DFT results

* Ga2O3 in the amorphous phase, O atom (bonded to 3 Ga; 2.45 Å from the defect) at an O vacancy holding one H (charge +1; as H on metal; the missing O was bonded to 3 Ga; nearest metals Ga at 2.0 Å, Ga at 2.0 Å, Ga at 2.2 Å, Ga at 3.1 Å and Ga at 3.3 Å): r²SCAN (remark: not checked against measurements; a learned potential made the glass; without the cell's charged background, about 0.2 eV higher per unit of positive charge; with the core hole its sign may differ) O 1s binding energy shift without final-state effects, relative to the O average in the defect-free film 0.90 eV, initial-state ΔBE(O 1s) vs. the same atom without the defect 0.76 eV
* amorphous In-Zn oxide (In:Zn = 1:2), O atom (neighbours Zn at 1.98 Å (which has 4 O), Zn at 2.00 Å (5 O), In at 2.21 Å (6 O), In at 2.36 Å (6 O)), defect-free, quenched sample 7: r²SCAN (remark: not checked against measurements; a learned potential made the glass) O 1s binding energy shift without final-state effects, relative to the O average in the defect-free film 0.03 eV
* amorphous In-Ga-Zn-O (In:Ga:Zn = 1:3:6), O atom (bonded to 2 Ga and 1 Zn; 3.42 Å from the defect) at an O vacancy with one H 3.7 Å away (charge -1; as H on metal; the missing O was bonded to 1 Ga and 3 Zn; the metals nearest to the vacant site are Ga at 1.3 Å, Ga at 1.7 Å, Zn at 2.3 Å, Zn at 3.3 Å and Zn at 3.4 Å): r²SCAN (remark: not checked against measurements; a learned potential made the glass; metals trap two of the electrons, and in HSE06 such forms are almost never as stable as charge +1; without the cell's charged background, about 0.2 eV higher per unit of positive charge; with the core hole its sign may differ) O 1s binding energy shift without final-state effects, relative to the O average in the defect-free film 0.21 eV, initial-state ΔBE(O 1s) vs. the same atom without the defect 0.03 eV
* In-Zn-O in the amorphous phase (In:Zn at. ratio 1:5), O atom (bonded to 4 Zn; 2.57 Å from the defect) at interstitial H (charge -1; as H on metal; nearest metals Zn at 1.6 Å, Zn at 1.7 Å, Zn at 2.9 Å, Zn at 3.2 Å and Zn at 3.2 Å): r²SCAN (remark: not checked against measurements; a learned potential made the glass; usually not the lowest form at this charge; includes a lasting rearrangement of the glass; without the cell's charged background, about 0.2 eV higher per unit of positive charge; with the core hole its sign may differ) O 1s binding energy shift without final-state effects, relative to the O average in the defect-free film -0.32 eV, initial-state ΔBE(O 1s) vs. the same atom without the defect -0.18 eV
* amorphous In-Ga-Zn-O (In:Ga:Zn = 1:3:2), O atom (bonded to 1 In, 1 Ga and 2 Zn; 3.05 Å from the defect) at an O vacancy (charge +2; the missing O was bonded to 1 In, 2 Ga and 1 Zn; nearest metals In at 2.0 Å, Ga at 2.3 Å, Zn at 2.4 Å, Ga at 2.4 Å and In at 2.7 Å): r²SCAN (remark: not checked against measurements; a learned potential made the glass; includes a lasting rearrangement of the glass; without the cell's charged background, about 0.2 eV higher per unit of positive charge; with the core hole its sign may differ) O 1s binding energy shift without final-state effects, relative to the O average in the defect-free film -0.06 eV, initial-state ΔBE(O 1s) vs. the same atom without the defect -0.34 eV
* In-Ga-O in the amorphous phase (In:Ga at. ratio 2:1), O atom (bonded to 3 In; 2.75 Å from the defect) at interstitial H (charge -1; as a hydroxyl; nearest metals Ga at 2.5 Å, In at 2.6 Å, In at 2.7 Å, Ga at 2.8 Å and In at 3.5 Å): r²SCAN (remark: not checked against measurements; a learned potential made the glass; it may ionize in a larger cell; metals trap two of the electrons, and in HSE06 such forms are almost never as stable as charge +1; without the cell's charged background, about 0.2 eV higher per unit of positive charge; with the core hole its sign may differ) O 1s binding energy shift without final-state effects, relative to the O average in the defect-free film -0.58 eV, initial-state ΔBE(O 1s) vs. the same atom without the defect 0.08 eV
* amorphous InGaZnO4 of low density (5.24 g/cm³), O atom (bonded to 2 In and 1 Ga; 2.99 Å from the defect) at an O vacancy (charge +2; the missing O was bonded to 1 In and 2 Ga; nearest metals Ga at 2.0 Å, In at 2.6 Å, Zn at 2.8 Å, Ga at 2.8 Å and Ga at 3.2 Å): r²SCAN (remark: not checked against measurements; a learned potential made the glass; includes a lasting rearrangement of the glass; without the cell's charged background, about 0.2 eV higher per unit of positive charge; with the core hole its sign may differ) O 1s binding energy shift without final-state effects, relative to the O average in the defect-free film -0.43 eV, initial-state ΔBE(O 1s) vs. the same atom without the defect 0.00 eV
* amorphous In-Ga-Zn-O (In:Ga:Zn = 2:3:1), O atom (bonded to 2 Ga and 2 Zn; to 1 Ga and 2 Zn without the defect; 2.87 Å from the defect) at an O vacancy with one H 2.9 Å away (charge -1; as H on metal; the missing O was bonded to 2 In and 2 Ga; the metals nearest to the vacant site are Zn at 0.9 Å, In at 2.2 Å, In at 2.4 Å, Ga at 2.6 Å and Zn at 3.4 Å): r²SCAN (remark: not checked against measurements; a learned potential made the glass; metals trap two of the electrons, and in HSE06 such forms are almost never as stable as charge +1; without the cell's charged background, about 0.2 eV higher per unit of positive charge; with the core hole its sign may differ) O 1s binding energy shift without final-state effects, relative to the O average in the defect-free film -0.27 eV, initial-state ΔBE(O 1s) vs. the same atom without the defect 0.17 eV
* In-Zn-O in the amorphous phase (In:Zn at. ratio 2:1), O atom (bonded to 4 In; 3.95 Å from the defect) at an O vacancy holding one H (charge -1; as H on metal; the missing O was bonded to 2 In and 2 Zn; nearest metals Zn at 2.1 Å, Zn at 2.2 Å, In at 2.5 Å, In at 2.5 Å and In at 3.2 Å): r²SCAN (remark: not checked against measurements; a learned potential made the glass; the structure isn't a minimum in HSE06; it may ionize in a larger cell; metals trap two of the electrons, and in HSE06 such forms are almost never as stable as charge +1; includes a lasting rearrangement of the glass; without the cell's charged background, about 0.2 eV higher per unit of positive charge; with the core hole its sign may differ) O 1s binding energy shift without final-state effects, relative to the O average in the defect-free film -0.27 eV, initial-state ΔBE(O 1s) vs. the same atom without the defect -0.03 eV
* amorphous In-Ga-Zn-O (In:Ga:Zn = 4:1:1), O atom (bonded to 4 In; 2.58 Å from the defect) at an O vacancy holding one H (charge +1; as H on metal; the missing O was bonded to 4 In; nearest metals In at 2.1 Å, In at 2.2 Å, In at 2.3 Å, In at 2.8 Å and In at 3.8 Å): r²SCAN (remark: not checked against measurements; a learned potential made the glass; without the cell's charged background, about 0.2 eV higher per unit of positive charge; with the core hole its sign may differ) O 1s binding energy shift without final-state effects, relative to the O average in the defect-free film 0.31 eV, initial-state ΔBE(O 1s) vs. the same atom without the defect 0.32 eV
* amorphous In-Ga-Zn-O (In:Ga:Zn = 1:4:1), O atom (bonded to 2 Ga and 1 Zn; 3.33 Å from the defect) at an O vacancy holding two H (charge +2; as one H on metal and a hydroxyl; the missing O was bonded to 2 Ga and 1 Zn; nearest metals Ga at 1.9 Å, Ga at 2.2 Å, Zn at 2.6 Å, Ga at 3.0 Å and Ga at 3.6 Å): r²SCAN (remark: not checked against measurements; a learned potential made the glass; without the cell's charged background, about 0.2 eV higher per unit of positive charge; with the core hole its sign may differ) O 1s binding energy shift without final-state effects, relative to the O average in the defect-free film 0.54 eV, initial-state ΔBE(O 1s) vs. the same atom without the defect 0.12 eV
* In-Ga-O in the amorphous phase (In:Ga at. ratio 1:1), O atom (bonded to 2 In and 1 Ga; 3.55 Å from the defect) at an O vacancy holding two H (charge +2; as one H on metal and a hydroxyl; the missing O was bonded to 2 In and 2 Ga; nearest metals Ga at 2.0 Å, In at 2.3 Å, Ga at 2.3 Å, In at 3.0 Å and In at 3.3 Å): r²SCAN (remark: not checked against measurements; a learned potential made the glass; without the cell's charged background, about 0.2 eV higher per unit of positive charge; with the core hole its sign may differ) O 1s binding energy shift without final-state effects, relative to the O average in the defect-free film -0.02 eV, initial-state ΔBE(O 1s) vs. the same atom without the defect 0.05 eV